Calculated properties

PBEsol against the same structure gives BaTiO$_{3}$ (Cmc2$_{1}$) (compare: structure) a relative energy ΔE$_{PBEsol}$ referenced to the lower-energy structure reported for the trial of 39 meV/atom.